Simulation summary

formula  space group  functional  remark  formation enthalpy [eV per atom]
Sr2MgP2  Cmc21  DFT (PBEsol)  -  -1.05
Ca<sub>4</sub>Zn<sub>2</sub>Al  R-3m  DFT (LDA)  doubtful: it includes the strain energy of another functional's geometry  -0.15
Pt4Ag2SeS5  Cm  DFT (PBEsol)  -  -0.35
CeH₂O₆P₂  P3̄m1  r2SCAN+D4  -  -2.28
PtBiSe  P2<sub>1</sub>3  DFT (PBEsol)  -  -0.36
CoNi<sub>5</sub>In<sub>2</sub>  I4/mmm  RPA@PBEsol  doubtful: it includes the strain energy of another functional's geometry  -0.03
Al5P3As2  C2  rSCAN  doubtful: it includes the strain energy of another functional's geometry  -0.72
Na<sub>3</sub>LiBe<sub>4</sub>Sb<sub>4</sub>  I4mm  hybrid DFT (HSE06)  -  -0.23